We ran HSE06 on r2SCAN geometries on an O atom (bonded to 1 In, 1 Ga and 2 Zn; 2.56 Å from the defect) at an O vacancy (charge 0; the missing O was bonded to 3 In and 1 Zn; nearest metals In at 1.9 Å, In at 2.0 Å, In at 2.4 Å, Zn at 2.7 Å and Ga at 3.6 Å) in amorphous mixed oxide of indium, gallium and zinc in the atomic proportions 4:1:1 (remark: such values missed their lab check; a learned potential made the glass; it may ionize in a larger cell) and found that its quadrupole coupling C_Q of ¹⁷O is -3.20 MHz.
We ran r2SCAN+rVV10 on antipolar Pbca-HfO₂ with 6.25% of the host cations replaced by cerium (lattice-matched to the polar phase's (001) plane under 0% biaxial strain, own minimum-energy orientation, cation disorder from a single Hf₃₀Ce₂O₆₄ SQS) (remark: not checked against measurements) and found that its shortest edge of the pseudocubic cell is 5.027 Å, its middle edge of the pseudocubic cell is 5.046 Å and its longest edge of the pseudocubic cell is 5.252 Å.
When the gas-phase dissociation (SiMe2OMe)2O → (CH3)2SiOSi(CH3)2OCH3 + OCH3 (parent molecule: 1,3-dimethoxytetramethyldisiloxane) is calculated with r2SCAN-D4//ωB97X-D3(BJ) (remark: not checked against measurements), the bond dissociation energy at 0 K is 4.88 eV.
We ran ωB97M-V/SMD//B3LYP-D4 with 12 explicit outer waters on aqueous-phase [Bi(NH₃)₄(H₂O)₄]3+ (dodecahedral ligand environment, total spin 0) and found that its total intrinsic atomic orbital charge on the outer waters is 0.43 e.
When Rh on Si's site in diamond cubic Si in Fd-3m (charge 0, spin 1/2, about C3v symmetry, nucleus: Si with 4 Si at 2.35 to 2.36 Å, 3.79 Å from the atom with the most spin, mean of 3 alike) is calculated with DD-PBE0 on HSE06 geometries (remark: sensitive to the k-mesh; the isotropic part lacks core polarization), the isotropic ²⁹Si hyperfine coupling a is -22.4 MHz and the axial ²⁹Si hyperfine coupling b (A∥ = a + 2b) is -3.53 MHz.
When a vacant Al site (Va_Al) in α-Al₂O₃ in R-3c (charge -2, spin 1/2, about C1 symmetry, nucleus: Al with 6 O at 1.91 to 1.93 Å, part of the defect, 3.76 Å from the atom with the most spin) is calculated with HSE06 (remark: the isotropic part lacks core polarization), the isotropic ²⁷Al hyperfine coupling a is -0.34 MHz and the axial ²⁷Al hyperfine coupling b (A∥ = a + 2b) is 0.35 MHz.
When e + ZrCl(NH₂) → Cl + Zr(NH₂)+ + 2e (dissociative ionization, gas phase) is calculated with B2GP-PLYP-D3(BJ)//ωB97X-D3(BJ) (remark: not checked against measurements; a ground state's spin is unsure), the thermochemical threshold energy at 0 K is 11.24 eV.
We ran HSE06 on r2SCAN geometries on an O atom (bonded to 2 In and 1 Zn at 2.01 to 2.06 Å) in amorphous InGaZnO₄ (defect-free, melt-quenched sample 7) (remark: such values missed their lab check; a learned potential made the glass) and found that its quadrupole coupling C_Q of ¹⁷O is 3.35 MHz.
When the sublimation Al2(dmae)2Cl4(s) → Al2(dmae)2Cl4(g) (molecular crystal, space group P21/c, 2 formula units per primitive cell, hypothetical packing copied from the Ga analogue) is calculated with PBE0-D4//rev-vdW-DF2 (remark: the same calculation in rev-vdW-DF2 missed its lab check on differences between like compounds), the static sublimation energy (no vibrations) is 137.1 kJ/mol, the sublimation enthalpy at 298 K is 132.3 kJ/mol and the D4 dispersion part of the static sublimation energy is 110.8 kJ/mol.
We ran HSE06 on r2SCAN geometries on an O atom (bonded to 4 In at 2.10 to 2.30 Å) in amorphous In₂O₃ (defect-free, melt-quenched sample 4) (remark: such values missed their lab check; a learned potential made the glass) and found that its quadrupole coupling C_Q of ¹⁷O is 2.29 MHz.
We ran ωB97X-D3(BJ) on gaseous MoO(Me-amd)2 (name: bis(N,N'-dimethylacetamidinato)oxomolybdenum) and found that its zero-point energy is 7.317 eV.
We ran HSE06-D3(BJ) on r2SCAN+rVV10 geometries on a bilayer of WSSe (Se-W-S from the bottom) on MoSSe (S-Mo-Se from the bottom) in AbA CbC stacking (stacking order: bottom → top, anions: uppercase, in-plane lattices: strained to match) (remark: not checked against measurements) and found that its electrostatic potential step (vacuum above minus below) is 58.1 mV.
When the reaction [Sb(OH)₄]⁻ + Cl⁻ + H⁺ ⇌ [SbCl(OH)₃]⁻ + H₂O in aqueous solution is calculated with ωB97M-V/SMD//B3LYP-D4 with 12 explicit outer waters plus a DLPNO-CCSD(T) correction found without them (remark: not checked against measurements, and ωB97M-V/SMD's mean absolute error on binding constants is 1.8 log units), the log10 of the equilibrium constant at 25 °C is 11.3.
When the gas-phase dissociative ionization e⁻ + acac → CH3CCHC(O)CH3 + O⁺ + 2 e⁻ (parent molecule: the neutral radical of the acetylacetonato ligand) is calculated with PBE0-D3(BJ)//ωB97X-D3(BJ) (remark: not checked against measurements), the thermochemical threshold energy at 0 K is 19.26 eV.
When Ni in an interstitial position (Niᵢ) in zinc-blende SiGe (an ordered alloy, charge 0, atom: Si with 1 Ni at 2.30 Å and 4 Ge at 2.39 to 2.46 Å, 2.3 Å from the defect) is calculated with r2SCAN ΔSCF (remark: such values missed their lab check; one k-point can split like atoms by about 0.3 eV; the frozen core may make Si's shifts 10 to 20% too large), the core-level Si 2p binding-energy shift (relative to the perfect crystal) is -0.05 eV, the initial-state part of the Si 2p shift (relative to the perfect crystal) is -0.03 eV and the final-state (screening) part of the Si 2p shift (relative to the perfect crystal) is -0.02 eV.
We ran r2SCAN on r2SCAN+rVV10 geometries on one NH3 molecule in amorphous SiO2 (at one cell's bottleneck, in a ring of 10 Si and 10 O atoms, centred 2.48 Å from the nearest atom of the undisturbed glass, closest contact H to O 2.11 Å) (remark: not checked against measurements; a learned potential made the glass; a lower path may be missing) and found that its barrier to permeation (highest point of the easiest path through the glass, relative to the free gas) is 0.27 eV and its barrier to diffusion (highest point of the easiest path through the glass, relative to the lowest site) is 0.80 eV.
We ran transition-state theory on optB88-vdW//r2SCAN+rVV10 on the reaction RuCp2 → C10H9Ru* + H* (by C-H scission, with further changes of bonds; RuCp2 = bis(cyclopentadienyl)ruthenium) on clean (001) surface of C54-type TiSi₂ (1.57 nm² slab cell, gas phase at 10 Pa) (remark: r2SCAN+rVV10 missed its lab check on sticking probabilities; a higher saddle may lie on the way; other bonds change too; the slab has a lower form) and found that its log10 of the reverse rate constant in s⁻¹ (250 °C) is 3.6 and its log10 of the reaction probability per collision (250 °C) is 0.0.
When the reaction H(g) + Cl* → HCl(g) (abstraction by a radical) at a surface Si atom at a step's edge on otherwise hydrogen-terminated 4H-SiC(000-1) surface with steps one bilayer high (H* on an Si next to the site, 2.62 nm² cell) is calculated with r2SCAN+rVV10, the H-Cl distance at the transition state (a bond that the reaction forms) is 1.53 Å, the Si-Cl distance at the transition state (a bond that the reaction breaks) is 2.44 Å and the lower bound on the transition state's imaginary frequency is 236 cm-1.
We ran HSE06 on substitutional Ge on the N site (Ge_N) in wurtzite AlN (μ_tot(q = 0) = 1 μB, μ_tot(q = -1) = 0 μB) (remark: such values missed their lab check) and found that its emission width at 0 K (electron capture at charge 0) is 0.49 eV and its emission width at 0 K (hole capture at charge -1) is 0.48 eV.
We ran r2SCAN+rVV10 on wurtzite GaN with Zn on 16.7% of the cation sites and Hf on 16.7% of the cation sites ((0001) film at 0% biaxial strain, one quasi-random Ga32Zn8Hf8N48 cell) and found that its volume per cation site is 23.97 Å³, its c/a ratio is 1.600, its mean internal parameter u is 0.3814 and its mean in-plane stress (positive if tensile) is 0.0 GPa.
When one Sn atom on free-standing monolayer 1H-MoS2 with one S vacancy in the upper face is calculated with HSE06+rVV10 on r2SCAN+rVV10 geometries (remark: the same calculation in r2SCAN+rVV10 missed its lab check), the binding energy (at its deepest site, against the free atom, positive if bound) is 3.82 eV, the energy relative to the free atom (at the transition state for passing through) is 3.10 eV, the energy relative to an adatom on the pristine sheet (at its deepest site) is -2.67 eV and the energy relative to an adatom on the pristine sheet (at the transition state for passing through) is 4.25 eV.
We ran CCSD(T)//ωB97X-D3(BJ) on the gas-phase electron-impact dissociative ionization e + AlH₂(OH₂) → AlH₂⁺ + H₂O + 2e (remark: not checked against measurements) and found that its thermochemical threshold energy at 0 K is 7.72 eV.
When the aqueous conversion of [Ti(C3H2O4)(OH)3(H2O)]⁻ (distorted octahedral, singlet, ligand bound by 2 carboxyl O) to [TiO(C3H2O4)(OH)(H2O)]⁻ (square pyramidal, singlet, ligand bound by 2 carboxyl O) (balanced by liquid water; ligand, in any protonation state: malonate) is calculated with ωB97M-V/SMD//B3LYP-D4 with no outer waters (remark: not checked against measurements), the standard Gibbs energy change at 25 °C is 3.1 kJ/mol.
We ran r2SCAN+rVV10//rev-vdW-DF2 on the reaction CoCp2* → Co(Cp)* + (Cp)* on Al/Co-terminated CoAl(110) (remark: this method puts whole depositions too far uphill; the program warned about an electronic state; the energy of spin polarization is rev-vdW-DF2's; the slab's lower magnetic state isn't used) and found that its reaction energy (each species adsorbed separately) is -1.45 eV.
When the conversion of Ta(CH₃)₃(NH₂)Cl₂* + H* to Ta(CH₃)₂(NH₂)Cl₂* + CH₄* on the N termination of ε-TaN(10-11) is calculated with r2SCAN+rVV10//rev-vdW-DF2 (remark: this method puts whole depositions too far uphill; a bond is so stretched that an adsorbate may be little more than its pieces; a pose with a barely broken bond is lower), the reaction energy (each species adsorbed separately) is -1.72 eV.
When Rh on Zr's site in monoclinic ZrO2 in P21/c (net spin 1 μB at charge -4 and 0 μB at charge -5, in a metastable form at charge -4) is calculated with HSE06 (remark: one charge is never the lowest (negative U); it has rearranged away from the named sites), the transition level above valence band (-4/-5) is 4.45 eV and the transition level below conduction band (-4/-5) is 0.84 eV.
We ran PBEsol ΔSCF on r2SCAN+rVV10 geometries on a surface Hf atom (bonded to 7 O; 1.6 Å below the adsorbate-free surface's top heavy atom) beside intact adsorbed acetone on surface-hydroxylated m-HfO₂(-111) (2.3 OH_t and 2.3 OH_br per nm²) (surface concentration Γ = 0.76 nm⁻²) (remark: its lab check passed, but had no case like this; a bond of the surface opens; less sure for a transition metal in a compound) and found that its core-level Hf 4f7/2 binding-energy shift (relative to the substrate's own line) is 0.27 eV.
We ran r2SCAN-D4/SMD//B3LYP-D4 with no outer waters on the aqueous conversion of [Ni(C3H2O4)(H2O)4] (octahedral, triplet, ligand bound by 2 carboxyl O) to [Ni(C3H2O4)(H2O)5] (octahedral, triplet, ligand bound by 1 carboxyl O) (balanced by liquid water; ligand, in any protonation state: malonate) (remark: not checked against measurements) and found that its standard Gibbs energy change at 25 °C is 20.0 kJ/mol.
We ran HSE06 on wurtzite AlN with Sr on 4.17% of the cation sites and Sn on 4.17% of the cation sites (stress-free, one quasi-random Al44Sr2Sn2N48 cell) (remark: not checked against measurements) and found that its lattice constant a is 3.155 Å and its lattice constant c is 5.041 Å.
When an MFM capacitor at V = 0 (film: Pca21 HfO₂ (001), both electrodes: TiN (111) with Ti termination) (t = 6 cation layers, B1 TiN strain-matched to the film, abrupt monodomain model, P = 0 for cubic fluorite, P pointing from the first layer to the last) is calculated with r2SCAN+rVV10 (remark: not checked against measurements), the out-of-plane polar cation-anion offset in cation plane 2 is 0.28 Å, the out-of-plane polar cation-anion offset in cation plane 3 is 0.29 Å, the out-of-plane polar cation-anion offset in cation plane 4 is 0.29 Å and the out-of-plane polar cation-anion offset in cation plane 5 is 0.29 Å.
We ran rev-vdW-DF2 on one Pd atom on free-standing monolayer 1H-TaS2 with two S vacancies, one in each face and as close as they can be (where it lands) and found that its Bader charge of Pd is -0.65 e, its Hirshfeld moment of Pd is 0.00 μB, its net spin moment is 0 μB and its shortest Pd-Ta distance is 2.56 Å.
We ran LAK on r2SCAN geometries on an H atom (neighbours Zn at 1.68 Å (which has 3 O), Zn at 1.74 Å (4 O), In at 1.95 Å (3 O); nearest O at 2.49 and 2.65 Å) at an O vacancy holding two H (charge 0; as two H on metals; the missing O was bonded to 4 In; nearest metals In at 2.3 Å, In at 2.6 Å, In at 2.6 Å, In at 2.8 Å and Zn at 3.0 Å) in amorphous indium-zinc oxide (1:2 In:Zn) (remark: such values missed their lab check, which had only other elements; a learned potential made the glass) and found that its quadrupole coupling C_Q of ²H is -0.057 MHz and its field-gradient asymmetry η is 0.22.